1. Cs2SeBr6 (space group Fm-3m), Ca substituting for Cs, 1 in 8: r²SCAN (remark: doubtful) substitution energy E_sub -0.20 eV
2. ordered Ga₀.₂₅Al₀.₇₅N (space group Pm), Si atom occupying an Al lattice site (site 1 of 3), 1 in every 12 substituted: MACE-MPA-0 (machine-learned potential) substitution energy E_sub 0.76 eV